rev-vdW-DF2 gives an ordered monolayer of the sulfonic acid C8H18O3S (R-SO3H → RSO3* + ½ H2, R = octyl) on unmodified rhodium (111) (areal density 4.6 nm⁻², 2-molecule supercell) (remark: this kind of calculation missed its lab check) a molecular layer thickness, taken as the vertical distance from the uncoated surface's top atom to the layer's top atom, H not counted of 11.3 angstrom.
PBEsol gives the band of the antisymmetric C-H stretch of CH2 bonded to C and N (2 modes per cell) at the reacting site before the step O-SiH2(NEt2)* + H2O → O-SiH2(OH)* + HNEt2 (earlier: SiH2(NEt2)2 binds at O-H and loses NEt2 as HNEt2) on OH-terminated amorphous InGaZnO4 (6.9 OH nm⁻²) (cell area 1.2 nm²) (remark: one small patch, and a learned potential made the glass) a mean length of the bonds involved in the stretch of 1.107 angstrom.
PBEsol on rescaled r2SCAN geometries gives an extra Cl atom in amorphous Ru70Ta30 (in one cell, at the highest saddle of the easiest endless path, with nearby atoms Ru 2.22, Ta 2.30, Ta 2.42, Ru 2.44, Ru 2.61, Ta 2.77, Ta 2.79 Å away, without zero-point energy) (remark: not checked against measurements; a most stable site has a host atom moved to another place, and a lower one may have been missed; for H in metallic glasses such barriers are mostly above the measured ones; a learned potential made the glass) an energy barrier to diffusion E_diff of 1.66 eV.
LAK on r2SCAN+rVV10 geometries predicts that 2H-WSe2:Ru (P63/mmc, [Ru] = 6.7×10²⁰ cm⁻³, 4.17% of W sites) (bulk vdW solid, neutral dopant array, undoped-host lattice parameters from r2SCAN+rVV10, site point group mm2, SOC off) (remark: not checked against measurements; another form is close in energy, and other methods may prefer it) has a calculated mean energy of the second-lowest impurity band in the gap above the valence band edge of 1.17 eV, a calculated bottom of the second impurity band from the bottom of the gap, referenced to the valence band maximum of 1.03 eV, a calculated E_top of the second-lowest in-gap impurity band − E_VBM of 1.25 eV, a filled fraction of the second-lowest in-gap dopant band of 0.0 %, a fraction of the second-lowest impurity band in the gap localized on Ru of 25 % and a Ru-neighbor share of the second-lowest in-gap impurity band of 13 %.
r2SCAN+rVV10 gives Ir 6-atom cluster on α-cristobalite SiO2(101) with 4.9 F per square nanometre (lowest-energy 2D structure, lying flat) (remark: the flat form isn't level) a Σm_Hirshfeld over the cluster atoms (spin only) of 2.1 μB.
G0W0@ωB97X-D3(BJ)//ωB97X-D3(BJ) gives gaseous SnHBr2 (name: dibromohydridotin) (remark: not checked against measurements) an IE of occupied level 1, numbered from the top with degenerate levels merged of 9.0 eV, an IE of occupied level 2, numbered from the top with degenerate levels merged of 10.8 eV, an IE of occupied level 3, numbered from the top with degenerate levels merged of 11.0 eV, an IE of occupied level 4, numbered from the top with degenerate levels merged of 11.3 eV, an IE of occupied level 5, numbered from the top with degenerate levels merged of 11.7 eV and an IE of occupied level 6, numbered from the top with degenerate levels merged of 12.2 eV.
r²SCAN predicts that interstitial W in rhombohedral BaTiO3 (space group R3m) (remark: the spin is unsure; a lower state may be missing) has a number of unpaired electrons (q = +4) of 0.0.
RPBE predicts that Ni_6 on θ-TaN(0001) terminated by 1 ML NH at the next N sites (most stable structure located, not reacted with the substrate) (remark: the same calculation in r2SCAN+rVV10 missed its lab check; a larger cell may hold a lower, longer shape; rests on an intact structure that is metastable against reacting with the surface; an idealized termination) has an energy cost of dividing into two surface-bound clusters with 3 and 3 atoms of -0.14 eV.